At the r2SCAN level, the (100) face of zircon GdVO4 shows an energy of adsorption of H2O at a metal or metalloid ion site of -0.83 eV, an energy of adsorption of NH3 at a metal or metalloid ion site of -0.94 eV and an adsorption energy difference (H2O minus NH3) at a metal or metalloid cation site of 0.10 eV.

At the r2SCAN level, PdPt8 [I4/mmm] shows a bulk modulus of 253 GPa.

At the r²SCAN+D4 level, rhombohedral Al4C3 [R-3m, No. 166] shows a bulk modulus of 174 GPa. In experiments on it, the bulk modulus is 233 GPa.

According to r2SCAN, NpRuGa2 [Cmcm] has a V/N of 18 Å³ per atom.

At the r²SCAN+U level, the (101) face of triclinic CuV2O6 [P-1, No. 2] shows an energy of adsorption of H2O at a metal or metalloid ion site of -0.80 eV, an energy of adsorption of NH3 at a metal or metalloid ion site of -1.10 eV and an adsorption energy difference (H2O minus NH3) at a metal or metalloid cation site of 0.30 eV.

At the derived from HSE06, and from the study of doping limits (r²SCAN, against HSE06's band edges) level, rhombohedral CdIn4P4S [R3m, No. 160] shows a Fermi energy range ΔEF between the two doping limits of 1.07 eV.

At the r2SCAN level, Zr2TiGaC2 [P63/mmc] shows an E_f of -0.9 eV atom⁻¹.

At the r²SCAN+U level, Li4Mn3OF11 [P1] shows a largest local moment of 3.37 Bohr magnetons, a magnetization of 0.00 T and a ferromagnetic stabilization energy relative to the lowest competing magnetic order of -1 meV per magnetic atom.

According to HSE06+D3, hexagonal GeSb4Te7 has a calculated bandgap of 0.1 eV. When GeSb4Te7 (amorphous) is measured, the optical gap is 0.5 eV (film, optical transmission).

According to r²SCAN (on a learned potential's structures, which DFT didn't relax again where its forces were small, with any size correction from that potential's own relaxations), cubic CaY2O4 [Fd-3m, No. 227] has a copper interstitial migration energy along the most favorable pathway of 0.581 eV.

At the HSE06 level, ZnAs2 [P21/c] shows a calculated minimum vertical gap between the valence and conduction bands of 0.90 eV, a calculated band gap with SOC of 0.89 eV, a volumetric mass density of 5.04 g/cm^3 and a formation energy with respect to competing phases of -89 meV atom⁻¹. Measurements on it find a band gap of 0.92 eV and a density of 5.08 g/cm³.

At the r2SCAN level, orthorhombic Sr2Rh2Zn [Immm, No. 71] shows a bulk modulus of 67 GPa.

At the r2SCAN level, the (100) face of monoclinic ZrFe3Si2 [C2/m, No. 12] shows a surface energy γ of 2.0 J/m^2.

According to r2SCAN, orthorhombic Mg6Cu2In [Immm, No. 71] has an E_f of -0.1 eV atom⁻¹.

According to r²SCAN+rVV10, tetragonal In2AsSe [P4/mmm, No. 123] has a magnetization M of 0.0 Bohr magnetons per atom.

According to r²SCAN+rVV10, monoclinic Ge3SbTe6 [P21/m, No. 11] has an exfoliation energy per unit area of 30.7 meV Å⁻² and an exfoliation energy without dispersion correction of 10.64 meV Å⁻².

At the HSE06 level, monoclinic AgTa2Te4 [Pm, No. 6] shows an E_f of -0.4 eV atom⁻¹.

According to r2SCAN, the (21-31) surface of YCo3Ni2 [P6/mmm] has a surface energy γ of 2.1 J/m^2.

According to r2SCAN, ScAlB3 [Cmcm] has a magnetization M of 0.0 Bohr magnetons per atom.

According to r2SCAN, monoclinic ordered Ga0.25Al0.75N [Pm, No. 6] has a volumetric mass density of 4.03 g/cm^3, a formation energy with respect to competing phases of 4 meV atom⁻¹ and a cohesive energy of the solid of 5.48 eV atom⁻¹.

According to r2SCAN, the (20-23) face of hexagonal Sc2Fe3Si [P63/mmc, No. 194] has a surface energy γ of 2.1 J/m^2.

At the HSE06 level, monoclinic Mg7Al22O40 [Cm, No. 8] shows a magnetization M of 0.0 Bohr magnetons per atom.

At the HSE06 level, corundum-type Mg4Ta2O9 shows a calculated bandgap of 6.0 eV.

According to r²SCAN+rVV10, tetragonal Cd3BeS4 [I-42m, No. 121] has an E_f of -0.9 eV atom⁻¹.

According to RPBE, the (301) face of tetragonal Co5Ni4 [I4/mmm, No. 139] (remark: on (301), C next to Ni, O to Co and Ni) has a RPBE energy of CO2 fragments coadsorbed on neighboring sites of -0.56 eV.

At the r²SCAN+rVV10 level, monoclinic HfMoO4 [P21/c, No. 14] shows a magnetization M of 0.0 Bohr magnetons per atom.

According to r²SCAN, against HSE06's band edges, interstitial H in inverse spinel Zn2SnO4 [Imma] has a ΔE_form(H_i, q = +1, EF = E_VBM) for a H2 gas reservoir of -1.37 eV.

According to RPBE, the (201) face of tetragonal La2Pd2In [P4/mbm, No. 127] has an E_ads(H) from RPBE of -0.26 eV.

According to r²SCAN+U, monoclinic K2Mn3F8 [C2/m, No. 12] has a calculated bandgap of 3.2 eV.

According to r2SCAN, PtSnO4 [P2/m] has an E_f of -1.2 eV atom⁻¹.

According to r²SCAN+rVV10, orthorhombic NiGeSb [Pbca, No. 61] has a shear modulus μ of 69 GPa and a Young modulus of 173 GPa.

According to r²SCAN+U, scaled to measurement, Ca2AlO3I [P4/nmm] (ion: Mn2+) has a r2SCAN+U-derived photon energy of Mn(II) emission of 1.893 eV.